Computed values

PtCoGe$_4$ (R$\bar{3}$m), (11$\bar{2}$0)-oriented surface, thickness t = 8.1 Å by r2SCAN+rVV10 -> E$_{surf}$ 1.28 J m⁻²